Calculated properties

According to r2SCAN-L, Pd4Nb (I4/m, tetragonal) (under biaxial strain of -1% in the (001) plane) has an electronic density of states near the Fermi level (within about 0.2 eV) of 0.780 states/eV per atom, an energy difference ΔE with respect to the unstrained lattice of 1.810 meV atom⁻¹ and a direction-averaged in-plane stress σ_ip (positive for tension) of -1.851 GPa. According to DFT-r2SCAN, Mo2TiSe6 (P3m1, trigonal) has an electronic density of states near the Fermi level (within about 0.2 eV) of 0.156 states/eV per atom. According to DFT-PBEsol, Ru2Ta (P6_3/mmc, hexagonal) has an electronic density of states near the Fermi level (within about 0.2 eV) of 0.931 states/eV per atom, a polycrystalline shear modulus in the Voigt-Reuss-Hill approximation of 70.87 GPa, a Hill-averaged Young's modulus of 196.2 GPa, an elastic stiffness coefficient c11 of 400.5 GPa, an elastic stiffness coefficient c12 of 326.5 GPa and an elastic stiffness coefficient c13 of 145.0 GPa. At the DFT-PBEsol level, MgNiZn (Imma) (on the lattice of MgIrZn) shows an electronic density of states near the Fermi level (within about 0.2 eV) of 0.440 states/eV per atom, a Drude ħω_p (rms average over x, y and z) of 4.963 eV and a direction-averaged ρλ of 12.55 10⁻¹⁶ Ω m². According to DFT-PBEsol, hcp Au (P63/mmc) (+1% uniaxial strain along [11-20]) has an electronic density of states near the Fermi level (within about 0.2 eV) of 0.299 states/eV per atom and an average v_F of 12.85 10⁵ m/s. At the DFT (LDA) level, AlNi2V (Fm-3m, cubic) shows an electronic density of states near the Fermi level (within about 0.2 eV) of 0.965 states/eV per atom and an average v_F of 2.284 10⁵ m/s. According to DFT-r2SCAN, CrMgPb2O6 (I4/m, tetragonal) has an electronic density of states near the Fermi level (within about 0.2 eV) of 0.100 states/eV per atom. At the DFT-PBEsol level, GaZn2PdBa (Imm2, orthorhombic) (2 GPa) shows an electronic density of states near the Fermi level (within about 0.2 eV) of 0.506 states/eV per atom. At the DFT-r2SCAN level, In3Ge (I4/mmm) (remark: doubtful) shows an electronic density of states near the Fermi level (within about 0.2 eV) of 0.441 states/eV per atom. At the AM05 level, RuTiCN (Pmm2, orthorhombic) shows an electronic density of states near the Fermi level (within about 0.2 eV) of 0.566 states/eV per atom and an average v_F of 2.241 10⁵ m/s. At the optB88-vdW level, BaAu3Si (I4mm) shows an electronic density of states near the Fermi level (within about 0.2 eV) of 0.426 states/eV per atom. At the DFT-HSE06 level, AuTa2 (I4/mcm, tetragonal) shows an electronic density of states near the Fermi level (within about 0.2 eV) of 0.497 states/eV per atom.